crystal; functional; remark; length of the breaking Ta-C bond in the transition state [Å]; magnitude of the imaginary vibrational wavenumber at the saddle point, slab kept rigid [cm-1]; q_Bader(ads) at the TS [e]; zero-point energy correction to the forward activation energy [eV]
reaction Ta((CH3)3CN)(N(CH3)2)* → Ta((CH3)3CN)* + N(CH3)2* on Al-terminated Al3Ta(110); rev-vdW-DF2; an earlier saddle may be higher; 3.24; 139; -1.53; -0.07